Computed values

## amorphous SiO₂ bearing 4.1 OH groups per square nanometer, Al atom (bonded to 3 N, and to O of the surface) of intact adsorbed Al(NMe2)3, at a coverage of 0.69/nm²
r2SCAN+rVV10 results
remark: one small patch, and a learned potential made the glass; the surface is metastable, as it has a lower form; at best metastable, as a reacted form is lower
shortest Al-N bond distance: 1.79 angstrom
longest Al–N bond length: 1.91 angstrom
Al–O bond length to the surface: 1.87 angstrom
height along the surface normal, measured from the adsorbate-free slab's topmost heavy atom: 0.2 angstrom

## gaseous NMe2, name: dimethylaminyl radical
ωB97M-V//ωB97X-D3(BJ) results
EA_adiab: 0.47 eV